LiGaS2 (space group Pna21) (at 600 K) was studied in r²SCAN, where its phonon frequency below which 50% of the heat is carried for a grain size of 100 nm equals 64 cm^-1 and its phonon frequency below which 90% of the heat is carried for a grain size of 100 nm equals 131 cm^-1.